[r²SCAN] iridium dioxide (P42/mnm), mode I cleavage on (100), rutile form, two oxygen-terminated surfaces, layer spacing at the cut 0.53 Å before cleavage (remark: r2SCAN probably overstates the clean faces' magnetism): rigid separation energy (at a rigid opening of 0.15 Å) = 0.210 J/m², rigid separation energy (at a rigid opening of 0.3 Å) = 0.704 J/m², rigid separation energy (at a rigid opening of 0.45 Å) = 1.323 J/m², rigid separation energy (at a rigid opening of 0.6 Å) = 1.964 J/m², rigid separation energy (at a rigid opening of 0.8 Å) = 2.745 J/m², rigid separation energy (at a rigid opening of 1.05 Å) = 3.523 J/m²
[r²SCAN] Pt3Ti (Pm-3m), mode I cleavage on (100), L1₂ structure, asymmetric cut across a 1.96 Å interlayer gap, Pt and Ti outermost on one side, only Pt on the other: rigid separation energy (at a rigid opening of 1.4 Å) = 3.701 J/m², rigid separation energy (at a rigid opening of 1.9 Å) = 4.338 J/m², rigid separation energy (at a rigid opening of 2.6 Å) = 4.729 J/m², rigid separation energy (at a rigid opening of 3.6 Å) = 4.894 J/m², rigid separation energy (rigidly separated, far apart) = 4.936 J/m²
[r²SCAN] ruthenium metal (P63/mmc), (0001) cleavage through a layer of substitutional Mo on Ru sites, Mo areal density 3.95 nm⁻², i.e. 1 per 4 in-plane primitive cells, uncharged cell, interlayer spacing 2.13 Å at the cut: rigid separation energy (at a rigid opening of 0.25 Å) = 0.472 J/m², rigid separation energy (at a rigid opening of 0.45 Å) = 1.199 J/m², rigid separation energy (at a rigid opening of 0.54 Å) = 1.552 J/m², rigid separation energy (at a rigid opening of 0.65 Å) = 1.982 J/m², rigid separation energy (at a rigid opening of 0.9 Å) = 2.904 J/m², rigid separation energy (at a rigid opening of 1.4 Å) = 4.314 J/m²
[r²SCAN] NiGa (Pm-3m), mode I cleavage on (100), fracture surfaces ending in Ga and Ni layers respectively, originally 1.44 Å apart (remark: r2SCAN probably overstates the clean faces' magnetism): rigid separation energy (at a rigid opening of 1.05 Å) = 2.036 J/m², rigid separation energy (at a rigid opening of 1.4 Å) = 2.721 J/m², rigid separation energy (at a rigid opening of 1.9 Å) = 3.450 J/m², rigid separation energy (at a rigid opening of 2.6 Å) = 3.980 J/m², rigid separation energy (at a rigid opening of 3.6 Å) = 4.239 J/m², rigid separation energy (rigidly separated, far apart) = 4.336 J/m²
[r²SCAN] aluminium phosphide (F-43m), mode I cleavage on (111), fracture surfaces ending in Al and P layers respectively, originally 2.37 Å apart: rigid separation energy (at a rigid opening of 0.15 Å) = 0.097 J/m², rigid separation energy (at a rigid opening of 0.3 Å) = 0.326 J/m², rigid separation energy (at a rigid opening of 0.45 Å) = 0.621 J/m², rigid separation energy (at a rigid opening of 0.6 Å) = 0.944 J/m², rigid separation energy (at a rigid opening of 0.64 Å) = 1.032 J/m², rigid separation energy (at a rigid opening of 0.8 Å) = 1.380 J/m²
[r²SCAN] copper (Fm-3m), (100) cleavage through a layer of substitutional Rh on Cu sites, Rh areal density 3.92 nm⁻², i.e. 1 per 4 in-plane primitive cells, uncharged cell, interlayer spacing 1.79 Å at the cut: rigid separation energy (at a rigid opening of 0.25 Å) = 0.295 J/m², rigid separation energy (at a rigid opening of 0.45 Å) = 0.751 J/m², rigid separation energy (at a rigid opening of 0.56 Å) = 1.029 J/m², rigid separation energy (at a rigid opening of 0.65 Å) = 1.258 J/m², rigid separation energy (at a rigid opening of 0.9 Å) = 1.854 J/m², rigid separation energy (at a rigid opening of 1.4 Å) = 2.734 J/m²
[r²SCAN] Ti2AlN (P63/mmc), cleavage on the (10-10) plane, MAX-phase structure, a corrugated cut whose sides interlock by 0.86 Å, with Al outermost on both sides (remark: this cut was chosen for its relaxed work, and a flat one may break fewer bonds): rigid separation energy (at a rigid opening of 0.15 Å) = 0.148 J/m², rigid separation energy (at a rigid opening of 0.3 Å) = 0.491 J/m², rigid separation energy (at a rigid opening of 0.45 Å) = 0.924 J/m², rigid separation energy (at a rigid opening of 0.5 Å) = 1.076 J/m², rigid separation energy (at a rigid opening of 0.6 Å) = 1.377 J/m², rigid separation energy (at a rigid opening of 0.8 Å) = 1.936 J/m²
[r²SCAN] Y (P63/mmc), cleavage on the (10-11) plane, cut between atomic planes 2.32 Å apart (remark: a lower, probably false magnetic state was set aside): rigid separation energy (at a rigid opening of 0.15 Å) = 0.025 J/m², rigid separation energy (at a rigid opening of 0.3 Å) = 0.091 J/m², rigid separation energy (at a rigid opening of 0.45 Å) = 0.185 J/m², rigid separation energy (at a rigid opening of 0.6 Å) = 0.299 J/m², rigid separation energy (at a rigid opening of 0.8 Å) = 0.467 J/m², rigid separation energy (at a rigid opening of 0.96 Å) = 0.607 J/m²
[r²SCAN] titanium aluminide (P4/mmm), mode I cleavage on (100), L1₀-ordered, cleavage between atomic layers 1.99 Å apart, exposing titanium and aluminum on each side (remark: r2SCAN probably overstates the clean faces' magnetism): rigid separation energy (at a rigid opening of 0.15 Å) = 0.082 J/m², rigid separation energy (at a rigid opening of 0.3 Å) = 0.290 J/m², rigid separation energy (at a rigid opening of 0.45 Å) = 0.553 J/m², rigid separation energy (at a rigid opening of 0.6 Å) = 0.869 J/m², rigid separation energy (at a rigid opening of 0.71 Å) = 1.115 J/m², rigid separation energy (at a rigid opening of 0.8 Å) = 1.323 J/m²